Formula  System  Functional  Remark  Shortest Al-Al distance within the cluster [Å]  Shortest distance to a surface N atom [Å]  Net Bader charge on the cluster [e]  Net Hirshfeld spin moment on the cluster [μB]  Adhesion energy against the free cluster frozen in this shape (positive if bound) [eV]
2-atom aluminum cluster supported on β-Si3N4(10-10) bearing 4.5 NH2 and 4.5 NH per square nanometre  lowest-energy 3D or upright configuration  r2SCAN+rVV10  may include a change of the surface itself; an atom lies within the surface  2.54  2.10  0.31  0.0  1.67